First-principles data

DFT-LDA run on tetragonal intermetallic MnPd4Al5 (space group P4/mmm), (110) facet, 8.5 Å film finished: work function = 4.8 eV
DFT (r2SCAN) run on tetragonal intermetallic V2Pt3Zn (space group P4/mmm), (110) facet, 7.7 Å film finished: work function = 4.8 eV